DFT results

O(2×2)/Ru(0001) surface with hcp-site O at 1/4 ML coverage, Si atom (in C2H6NSi; bonded to N, and to 3 Ru of the surface) of reacted SiH3(NMe2) (split into C2H7NSi (on Ru) and 2 × H (on Ru)), at a coverage of 0.99/nm²
functional: RPBE ΔSCF on r2SCAN+rVV10 geometries
remark: its lab check passed, but had no case like this; other products may be lower
Si 2p3/2 binding energy (referenced to the Fermi level, calibrated to one measured line): 99.82 eV